DFT results

Crystal; Case; Functional; Remark; Result
O2 adsorbed on bare GaAs(110); coverage 0.74 per nm², intact; rev-vdW-DF2//r²SCAN+rVV10; "the same calculation in r2SCAN+rVV10 missed its lab check; a bond of the surface opens"; ΔE_ads (negative means binding) -1.11 eV
SiH3(NMe2) adsorbed on hydroxylated monoclinic HfO2(-111), with 2.3 terminal OH, 2.3 bridging OH and 2.3 H2O per nm²; molecular adsorption, coverage 0.76 nm⁻²; HSE06-D3//r²SCAN+rVV10; not checked against measurements; ΔE_ads (negative means binding) -1.15 eV
SiMe3Cl adsorbed on β-Si3N4(0001) with 6.0 OH and 6.0 NH per nm²; molecular adsorption, coverage 0.67 nm⁻²; RPBE-D3//r²SCAN+rVV10; "not checked against measurements; the surface is metastable, as it has a lower form"; ΔE_ads (negative means binding) -0.41 eV
EtOH adsorbed on bare AlN(10-10); molecular adsorption, coverage 1.08 nm⁻²; rev-vdW-DF2//r²SCAN+rVV10; "not checked against measurements; at best metastable, as a reacted form is lower in r2SCAN+rVV10"; ΔE_ads (negative means binding) -1.59 eV
SiMe3(OMe) adsorbed on fluorinated α-Al2O3(0001), with 15.3 bridging F per nm²; molecular adsorption, coverage 0.73 nm⁻²; r²SCAN+rVV10; not checked against measurements; ΔE_ads (negative means binding) -0.42 eV
CpH adsorbed on Ni-terminated δ-Ni2Si(100) (axes b < a < c); -; RPBE//rev-vdW-DF2; the same calculation in rev-vdW-DF2 missed its lab check; "binding energy to the surface (negative if bound) -0.99 eV; formation energy relative to CH₄(g) and H₂(g) 5.51 eV"
HfI4 adsorbed on Si0.5Ge0.5(100)-(2×1), with one H on each dimer atom; coverage 0.82 per nm², intact; r²SCAN+rVV10; "not checked against measurements; one random arrangement of the alloy"; ΔE_ads (negative means binding) -0.53 eV
MeNH2 adsorbed on Ir(111), with a quarter layer of O in fcc hollows (2×2); molecular adsorption, coverage 0.98 nm⁻²; vdW-DF2; not checked against measurements; ΔE_ads (negative means binding) -1.31 eV
atomic Zn on O-precovered Ru(0001) (11.8 O/nm²); lateral cell area: 1.02 nm²; RPBE//rev-vdW-DF2; the same calculation in rev-vdW-DF2 missed its lab check on clean surfaces; "binding energy to the surface (negative if bound) -0.13 eV; shift in adsorption energy vs. the clean surface (positive if weaker) 1.05 eV"
AlI adsorbed on Al/Ni-terminated NiAl(110) precovered with 7.5 Cl per nm²; 0.94 nm² cell; optB88-vdW//rev-vdW-DF2; the same calculation in rev-vdW-DF2 missed its lab check on clean surfaces; "binding energy to the surface (negative if bound) -3.00 eV; shift in adsorption energy vs. the clean surface (positive if weaker) -0.65 eV"
atomic F adsorbed on hydroxylated MgO(111), with 13.1 bridging OH per nm²; coverage 1.09 per nm²; RPBE-D3//r²SCAN+rVV10; "not checked against measurements; a self-trapped state could be lower; the gap nearly closes, so it's sensitive to the cell and method; at best metastable, as a reacted form is lower in r2SCAN+rVV10"; "ΔE_ads (negative means binding) -2.30 eV; binding energy relative to ½ F₂ (negative = more stable than ½ F₂) -1.33 eV"
Ru(EtCp)2 adsorbed on fluorinated β-Ga2O3(010), with 2.9 terminal F and 8.7 bridging F per nm²; molecular adsorption, coverage 0.73 nm⁻²; r²SCAN+rVV10; "not checked against measurements; the surface is metastable, as it has a lower form; a bond of the surface opens"; ΔE_ads (negative means binding) -1.90 eV
RuCp2 adsorbed on a free monolayer of MoS2; molecular adsorption, coverage 0.72 nm⁻²; HSE06-D3//r²SCAN+rVV10; not checked against measurements; ΔE_ads (negative means binding) -0.63 eV
H2S adsorbed on α-cristobalite SiO2(101) with 4.9 F per nm²; coverage 0.61 per nm², intact; CCSD(T)-corrected RPA+rSE//r²SCAN+rVV10; not checked against measurements; ΔE_ads (negative means binding) -0.21 eV
atomic Br adsorbed on bare anatase TiO2(101); 0.86/nm² coverage; RPBE-D3//r²SCAN+rVV10; not checked against measurements; "ΔE_ads (negative means binding) -0.38 eV; binding energy relative to ½ Br₂ (negative = more stable than ½ Br₂) 0.73 eV"
MoO2Cl2 adsorbed on Ge(100)-(2×1), with one OH and one H on each dimer, and every OH on the same side of the row; coverage 0.78 per nm², intact; r²SCAN+rVV10; not checked against measurements; ΔE_ads (negative means binding) -1.18 eV
SiCl₃OC(CH₃)(CHC(CH₃)(O)) on the Co/Si-terminated CoSi(100) surface; -; r²SCAN+rVV10//rev-vdW-DF2; "the same calculation in rev-vdW-DF2 missed its lab check; a lower, chelated state may have been missed; the slab's lower magnetic state isn't used"; "binding energy to the surface (negative if bound) -2.42 eV; formation energy referenced to gas-phase CH₄, H₂O, SiH₄, HCl and H₂ 0.62 eV"
Cl2 adsorbed on Si(110), with one H on each top Si atom; coverage 0.80 per nm², intact; RPBE-D3//r²SCAN+rVV10; "not checked against measurements; at best metastable, as a reacted form is lower in r2SCAN+rVV10"; ΔE_ads (negative means binding) -0.20 eV
Al(Me-amd)I2 adsorbed on Al/Ir-terminated IrAl(110); Me-amd: N,N'-dimethylacetamidinate; optB88-vdW//rev-vdW-DF2; "the same calculation in rev-vdW-DF2 missed its lab check; an adsorbate has partly split; some starts fell apart, so it may be short-lived"; "binding energy to the surface (negative if bound) -2.59 eV; energy of formation from Al(s), CH₄(g), NH₃(g), HI(g) and H₂(g) -1.73 eV"
hexafluoroacetylacetone (enol) adsorbed on fluorinated wurtzite ZnO(10-10), with 11.9 F per nm²; molecular adsorption, coverage 0.75 nm⁻²; r²SCAN+rVV10; "not checked against measurements; the surface is metastable, as it has a lower form; at best metastable, as a reacted form is lower in r2SCAN+rVV10; a bond of the surface opens"; ΔE_ads (negative means binding) -1.01 eV
CH₃CCH bound to the (001) face of β-Mo₂N terminated by both molybdenum and nitrogen; -; optB88-vdW//rev-vdW-DF2; the same calculation in rev-vdW-DF2 missed its lab check; "binding energy to the surface (negative if bound) -2.68 eV; formation energy relative to CH₄(g) and H₂(g) 2.09 eV"
butanal adsorbed on bare TiN(100); molecular adsorption, coverage 0.86 nm⁻²; r²SCAN+rVV10; this method missed its lab check; ΔE_ads (negative means binding) -1.60 eV
atomic I adsorbed on Ru/Si-terminated CsCl-type RuSi(110) precovered with 2.9 Me-amd per nm²; 1.7 nm² cell, Me-amd: N,N'-dimethylacetamidinate; rev-vdW-DF2; "this method missed its lab check on clean surfaces; the layer rearranges into a higher form than its reference, and a lower one may exist"; binding energy to the surface (negative if bound) -2.59 eV
B2H6 adsorbed on fluorinated monoclinic ZrO2(-111), with 18.0 F per nm²; coverage 0.75 per nm², intact; rev-vdW-DF2//r²SCAN+rVV10; "not checked against measurements; the surface is metastable, as it has a lower form"; ΔE_ads (negative means binding) -0.30 eV